Computed values

Within DFT (PBEsol), monoclinic SbTeSe (space group C2/m) is found to have a density of 5.782 g/cm³, a mean distance to the nearest neighbour of 2.670 Å, a lattice constant a of 16.21 Å, a lattice constant b of 4.184 Å, a lattice constant c of 5.914 Å and a β of the conventional cell of 109.9 °.

Within r²SCAN+D3(BJ), TaNbS4 (space group P-6m2) (1 + 1 superlattice) is found to have a density of 5.791 g/cm³, a mean distance to the nearest neighbour of 2.469 Å, a lattice constant a of 3.326 Å, a lattice constant c of 12.03 Å, a mean distance from Ta to its 6 nearest neighbours of 2.467 Å and a mean distance from Nb to its 6 nearest neighbours of 2.470 Å.

Within hybrid DFT (HSE06), TlKCdO2 (space group I4mm) is found to have a density of 5.765 g/cm³, a mean distance to the nearest neighbour of 2.159 Å, a lattice constant a of 4.111 Å, a lattice constant c of 13.22 Å and a mean distance from Tl to its 5 nearest neighbours of 2.816 Å.

trigonal Ru3AsP (space group P-3m1) (superlattice with a 2 + 2 repeat) was studied in DFT (r2SCAN), where its density equals 9.358 g/cm³, its mean distance to the nearest neighbour equals 2.372 Å, its lattice constant a equals 3.874 Å, its lattice constant c equals 11.17 Å, its mean distance from P to its 7 nearest neighbours equals 2.421 Å and its mean distance from As to its 7 nearest neighbours equals 2.466 Å.